Calculated properties

With RPBE, we obtain for the (0001) surface of NbC (P63/mmc) (8.9 Å film) an electron work function of 3.38 eV. Experimentally, NbC (Fm-3m) has a work function of 3.8 eV.